{"compound": "double perovskite Ca2FeOsO6", "method": "r2SCAN", "μ_0M_s [T]": 0.21}
{"compound": "FeAl", "space_group": "P4/mmm", "method": "r2SCAN", "μ_0M_s [T]": 0.00, "magnitude of the spin polarization at the Fermi level [%]": 0.00, "energy change from FM to the most stable non-FM ordering [meV per magnetic atom]": -180}
{"compound": "YFeCo3B", "space_group": "P6/mmm", "method": "r2SCAN", "μ_0M_s [T]": 0.00, "magnitude of the spin polarization at the Fermi level [%]": 0.00, "energy change from FM to the most stable non-FM ordering [meV per magnetic atom]": -8, "experiment": "saturation moment per atom 0.717 μB"}
{"compound": "perovskite CaCrO3", "method": "r2SCAN", "μ_0M_s [T]": 0.00, "energy change from FM to the most stable non-FM ordering [meV per magnetic atom]": -25}